DFT results

With rev-vdW-DF2, we obtain for an ultrathin sheet of AsFPt (space group P3m1, No. 156) (2 layers) (remark: doubtful: the gap is so narrow that the bands may be crossed or inverted) a computed Eg (direct) of 0.473 eV.
With r²SCAN+D3(BJ), we obtain for AlGa4P5 (space group Imm2, No. 44) a computed Eg (direct) of 2.068 eV.